Task: estimate the DFT-r2SCAN result for Zr<sub>2</sub>IrZn (space group P2<sub>1</sub>/m, #11).
Answer: crystallographic density D<sub>x</sub> 9.75 g/cc, formation energy with respect to competing phases -15 meV/atom, crystal binding energy relative to isolated atoms 5.69 eV atom⁻¹ and DOS(E<sub>F</sub>) 0.44 per eV per atom

Q: What does r²SCAN+rVV10 give for GdZnAlGe2 (space group P3m1)?
A: The crystallographic density D<sub>x</sub> is 6.40 g/cc, the formation energy with respect to competing phases is -24 meV/atom, the crystal binding energy relative to isolated atoms is 4.08 eV atom⁻¹ and the DOS(E<sub>F</sub>) is 0.13 per eV per atom.

Task: estimate the r²SCAN+rVV10 result for rock-salt ScN (space group Fm-3m, #225).
Answer: crystallographic density D<sub>x</sub> 4.33 g/cc and crystal binding energy relative to isolated atoms 6.76 eV atom⁻¹
Measurements on it find a density of 4.21 g/cm³ (B1) and a cohesive energy of 6.7 eV per atom (rock-salt).

Q: What does r²SCAN+rVV10 give for CaLa<sub>12</sub>Ni<sub>6</sub> (space group Im-3, #204)?
A: The crystallographic density D<sub>x</sub> is 6.23 g/cc, the formation energy with respect to competing phases is 31 meV/atom, the crystal binding energy relative to isolated atoms is 4.50 eV atom⁻¹ and the DOS(E<sub>F</sub>) is 1.29 per eV per atom.

Q: What does DFT-r2SCAN give for LaSc<sub>3</sub>Se<sub>6</sub> (space group P2<sub>1</sub>/m, #11)?
A: The crystallographic density D<sub>x</sub> is 5.12 g/cc, the formation energy with respect to competing phases is 36 meV/atom and the crystal binding energy relative to isolated atoms is 5.16 eV atom⁻¹.

Q: What does DFT-r2SCAN give for Cs<sub>2</sub>PbTe<sub>2</sub> (space group Ibam, #72)?
A: The crystallographic density D<sub>x</sub> is 4.69 g/cc, the formation energy with respect to competing phases is 5 meV/atom and the crystal binding energy relative to isolated atoms is 2.72 eV atom⁻¹.

Q: What does DFT-r2SCAN give for Ga<sub>2</sub>GeTe (space group I-42d, #122)?
A: The crystallographic density D<sub>x</sub> is 5.31 g/cc, the formation energy with respect to competing phases is -21 meV/atom and the crystal binding energy relative to isolated atoms is 3.20 eV atom⁻¹.

Task: estimate the DFT-r2SCAN result for ZnPt<sub>3</sub>O<sub>6</sub> (space group Cmmm, #65).
Answer: crystallographic density D<sub>x</sub> 11.06 g/cc, formation energy with respect to competing phases -33 meV/atom and crystal binding energy relative to isolated atoms 4.41 eV atom⁻¹

Task: estimate the DFT-r2SCAN result for Al32PN31 (space group P-43m).
Answer: crystallographic density D<sub>x</sub> 3.23 g/cc, formation energy with respect to competing phases 65 meV/atom and crystal binding energy relative to isolated atoms 5.71 eV atom⁻¹

Task: estimate the DFT-r2SCAN result for V (space group Pm-3m, #221) (spin-restricted).
Answer: crystallographic density D<sub>x</sub> 6.32 g/cc, crystal binding energy relative to isolated atoms 4.60 eV atom⁻¹ and DOS(E<sub>F</sub>) 1.602 per eV per atom
Experiment gives V (Im-3m) a density of 6.1 g/cm³ (293 K) and a cohesive energy of 514.2 kJ/mol (enthalpy of atomization).

Q: What does HSE06+D3 give for TiW<sub>7</sub>S<sub>16</sub> (space group P-6m2, #187)?
A: The crystallographic density D<sub>x</sub> is 7.61 g/cc and the formation energy with respect to competing phases is 56 meV/atom.

Q: What does r²SCAN+rVV10 give for Bi4Te5S (space group Cm)?
A: The crystallographic density D<sub>x</sub> is 7.41 g/cc, the formation energy with respect to competing phases is 30 meV/atom and the crystal binding energy relative to isolated atoms is 2.83 eV atom⁻¹.

Q: What does DFT-r2SCAN give for Y<sub>31</sub>WAg<sub>32</sub> (space group Im-3m, #229)?
A: The crystallographic density D<sub>x</sub> is 7.05 g/cc, the formation energy with respect to competing phases is 51 meV/atom, the crystal binding energy relative to isolated atoms is 3.82 eV atom⁻¹ and the DOS(E<sub>F</sub>) is 0.60 per eV per atom.

Task: estimate the DFT-r2SCAN result for YZrB<sub>4</sub> (space group Pmmm, #47).
Answer: crystallographic density D<sub>x</sub> 5.53 g/cc, formation energy with respect to competing phases 23 meV/atom, crystal binding energy relative to isolated atoms 6.59 eV atom⁻¹ and DOS(E<sub>F</sub>) 0.20 per eV per atom

Task: estimate the r²SCAN+rVV10 result for CuGa<sub>11</sub>Se<sub>30</sub> (space group P1, #1).
Answer: crystallographic density D<sub>x</sub> 5.04 g/cc, formation energy with respect to competing phases 48 meV/atom and crystal binding energy relative to isolated atoms 3.24 eV atom⁻¹

Task: estimate the DFT-r2SCAN result for La<sub>2</sub>C (space group R-3m, #166).
Answer: crystallographic density D<sub>x</sub> 5.68 g/cc, formation energy with respect to competing phases -32 meV/atom, crystal binding energy relative to isolated atoms 5.38 eV atom⁻¹ and DOS(E<sub>F</sub>) 0.62 per eV per atom

Q: What does DFT-r2SCAN give for Ca<sub>3</sub>PtAl<sub>8</sub>O<sub>16</sub> (space group Cm, #8)?
A: The crystallographic density D<sub>x</sub> is 4.49 g/cc, the formation energy with respect to competing phases is 91 meV/atom and the crystal binding energy relative to isolated atoms is 6.11 eV atom⁻¹.

Q: What does DFT-r2SCAN give for delafossite AgAlO<sub>2</sub> (space group R-3m, #166)?
A: The crystallographic density D<sub>x</sub> is 6.30 g/cc, the formation energy with respect to competing phases is -59 meV/atom and the crystal binding energy relative to isolated atoms is 5.21 eV atom⁻¹.

Q: What does DFT-r2SCAN give for Zr<sub>3</sub>OsO (space group Cmcm, #63)?
A: The crystallographic density D<sub>x</sub> is 9.42 g/cc, the formation energy with respect to competing phases is 19 meV/atom, the crystal binding energy relative to isolated atoms is 7.03 eV atom⁻¹ and the DOS(E<sub>F</sub>) is 0.46 per eV per atom.

Q: What does r²SCAN+rVV10 give for orthorhombic SiAs<sub>2</sub>?
A: The crystallographic density D<sub>x</sub> is 4.23 g/cc, the formation energy with respect to competing phases is -29 meV/atom and the crystal binding energy relative to isolated atoms is 3.75 eV atom⁻¹.
In the lab, it shows a density of 4.3 g/cm³.

Task: estimate the DFT-r2SCAN result for Li<sub>3</sub>PaS<sub>4</sub> (space group P2/c, #13).
Answer: crystallographic density D<sub>x</sub> 4.06 g/cc, formation energy with respect to competing phases -58 meV/atom and crystal binding energy relative to isolated atoms 4.54 eV atom⁻¹

Q: What does r²SCAN+rVV10 give for ZnIn<sub>2</sub>SnO<sub>6</sub> (space group Ibca, #73)?
A: The crystallographic density D<sub>x</sub> is 6.90 g/cc, the formation energy with respect to competing phases is 27 meV/atom and the crystal binding energy relative to isolated atoms is 4.60 eV atom⁻¹.

Task: estimate the DFT-r2SCAN result for Fe<sub>14</sub>InGe (space group P4/mmm, #123).
Answer: crystallographic density D<sub>x</sub> 7.97 g/cc, formation energy with respect to competing phases 123 meV/atom, crystal binding energy relative to isolated atoms 4.38 eV atom⁻¹ and DOS(E<sub>F</sub>) 0.61 per eV per atom

Q: What does r²SCAN+rVV10 give for CdAsP (space group I2<sub>1</sub>2<sub>1</sub>2<sub>1</sub>, #24)?
A: The crystallographic density D<sub>x</sub> is 5.17 g/cc, the formation energy with respect to competing phases is 24 meV/atom and the crystal binding energy relative to isolated atoms is 2.78 eV atom⁻¹.

Q: What does r²SCAN+rVV10 give for MgHg2CdTe4 (space group I-4)?
A: The crystallographic density D<sub>x</sub> is 6.34 g/cc, the formation energy with respect to competing phases is 11 meV/atom and the crystal binding energy relative to isolated atoms is 2.29 eV atom⁻¹.

Q: What does DFT-r2SCAN give for Fe<sub>4</sub>Ir (space group I4/m, #87)?
A: The crystallographic density D<sub>x</sub> is 11.10 g/cc, the formation energy with respect to competing phases is 5 meV/atom, the crystal binding energy relative to isolated atoms is 5.28 eV atom⁻¹ and the DOS(E<sub>F</sub>) is 0.43 per eV per atom.

Task: estimate the DFT-r2SCAN result for Ni<sub>4</sub>GeSi<sub>3</sub> (space group P2<sub>1</sub>/m, #11).
Answer: crystallographic density D<sub>x</sub> 6.64 g/cc, formation energy with respect to competing phases 23 meV/atom, crystal binding energy relative to isolated atoms 4.97 eV atom⁻¹ and DOS(E<sub>F</sub>) 0.26 per eV per atom

Task: estimate the DFT-r2SCAN result for NiAs-type ZrTe (space group P6<sub>3</sub>/mmc, #194).
Answer: crystallographic density D<sub>x</sub> 7.53 g/cc, formation energy with respect to competing phases 82 meV/atom, crystal binding energy relative to isolated atoms 4.94 eV atom⁻¹ and DOS(E<sub>F</sub>) 0.38 per eV per atom

Q: What does DFT-r2SCAN give for In<sub>12</sub>OsV<sub>3</sub>O<sub>28</sub> (space group Imm2, #44)?
A: The crystallographic density D<sub>x</sub> is 6.79 g/cc, the formation energy with respect to competing phases is 61 meV/atom and the crystal binding energy relative to isolated atoms is 4.87 eV atom⁻¹.

Task: estimate the DFT-r2SCAN result for AgPtO2 (space group P2/m).
Answer: crystallographic density D<sub>x</sub> 10.24 g/cc, formation energy with respect to competing phases 23 meV/atom and crystal binding energy relative to isolated atoms 4.02 eV atom⁻¹

Q: What does DFT-r2SCAN give for Sc<sub>3</sub>S<sub>2</sub> (space group R-3m, #166)?
A: The crystallographic density D<sub>x</sub> is 3.38 g/cc, the formation energy with respect to competing phases is 9 meV/atom, the crystal binding energy relative to isolated atoms is 5.27 eV atom⁻¹ and the DOS(E<sub>F</sub>) is 0.57 per eV per atom.

Q: What does DFT-r2SCAN give for Li<sub>2</sub>MnN<sub>2</sub> (space group Ibam, #72)?
A: The crystallographic density D<sub>x</sub> is 3.21 g/cc and the formation energy with respect to competing phases is -7 meV/atom.